| Crystal | Case | Theory | Remark | Quadrupole coupling C_Q of ¹⁷O [MHz] |
|---|---|---|---|---|
| a-InGaZnO4 (cooling rate 270 K/ps) | O atom (bonded to 2 In and 1 Ga; 3.80 Å from the defect) at interstitial H (charge -1; as a hydroxyl; nearest metals Ga at 2.4 Å, In at 2.6 Å, In at 2.6 Å, Zn at 3.0 Å and Ga at 3.2 Å) | HSE06 on r²SCAN geometries | such values missed their lab check; a learned potential made the glass; it may ionize in a larger cell; metals trap two of the electrons, and in HSE06 such forms are almost never as stable as charge +1; includes a lasting rearrangement of the glass | 4.74 |